Calculations on delta-WN (P-6m2) (-0.5% biaxial strain in the (11-20) plane) with CHGNet 0.3.0 (machine-learned potential) yield an energy relative to the unstrained cell of 0.644 meV/atom and a mean in-plane stress, positive in tension of -1.550 GPa.
With LDA, we obtain for MgZnF4 (#65) (-2.25% equibiaxial strain in (001)) an energy relative to the unstrained cell of 6.970 meV/atom.
Calculations on a sheet of NbCoTe2 (+2% biaxial strain in its plane) with PBEsol yield an energy relative to the unstrained cell of 8.874 meV/atom and a mean in-plane stress, positive in tension of 2.298 N/m.
Calculations on LaBiFe2O6 (#146) (+0.8% equibiaxial strain in (0001)) with PET-OMat-S (machine-learned potential) yield an energy relative to the unstrained cell of 1.563 meV/atom and a mean in-plane stress, positive in tension of 2.455 GPa.
With PBEsol, we obtain for MgCd3Te4 (#8) (+1.2% equibiaxial strain in (010)) an energy relative to the unstrained cell of 1.677 meV/atom and a mean in-plane stress, positive in tension of 0.732 GPa.
Calculations on Mg4S3Te (#6) (uniaxially strained by +2.25% along [010], zero transverse strain) with PET-MAD-S 1.6 (machine-learned potential) yield an energy relative to the unstrained cell of 3.063 meV/atom and a uniaxial stress, positive in tension of 1.698 GPa.
With PET-OMAD-S (machine-learned potential), we obtain for Ge2SnSe2Te (#44) (sheared by +3% between the [001] and [100] axes) an energy relative to the unstrained cell of 3.453 meV/atom and a shear stress of 1.461 GPa.
With GFN1-xTB (tight binding), we obtain for In6P3As2Sb (#115) (sheared by +4.5% between the [100] and [001] axes) an energy relative to the unstrained cell of -0.231 meV/atom and a shear stress of 0.672 GPa.
With PET-OMat-S (machine-learned potential), we obtain for In2B2P3As (Pmm2) (-1.5% biaxial strain in the (100) plane) an energy relative to the unstrained cell of 2.962 meV/atom and a mean in-plane stress, positive in tension of -1.881 GPa.
Calculations on BN (#187) (+3% equibiaxial strain in (0001)) with optB88-vdW yield an energy relative to the unstrained cell of 49.91 meV/atom and a mean in-plane stress, positive in tension of 28.25 GPa.
With PET-OMat-S (machine-learned potential), we obtain for Li2Al2SiGe3O12 (P1) (+1.6% uniaxial strain along [100], other dimensions held) an energy relative to the unstrained cell of 1.851 meV/atom and a uniaxial stress, positive in tension of 3.345 GPa.
With PBEsol, we obtain for ScInAl2O6 (#146) (-2% equibiaxial strain in (11-20)) (remark: doubtful) an energy relative to the unstrained cell of 8.292 meV/atom.
With PBE, we obtain for Ge3Si3N8 (Cc) (+1% biaxial strain in the (010) plane) an energy relative to the unstrained cell of 2.681 meV/atom and a mean in-plane stress, positive in tension of 3.672 GPa.
Calculations on AgIn2Sn2 (I4/mmm) (-1% uniaxial strain along [110]) with PBEsol (remark: doubtful) yield an energy relative to the unstrained cell of 0.336 meV/atom.
With MACE-MPA-0 (machine-learned potential), we obtain for Ge2Si3C3Sn2 (#160) (+2.4% equibiaxial strain in (0001), other strain components zero) an energy relative to the unstrained cell of 13.21 meV/atom and a mean in-plane stress, positive in tension of 4.762 GPa.
Calculations on Mg3ZnO4 (Cmmm) (-2% biaxial strain in the (001) plane) with MACE-MPA-0 (machine-learned potential) yield an energy relative to the unstrained cell of 8.421 meV/atom and a mean in-plane stress, positive in tension of -7.074 GPa.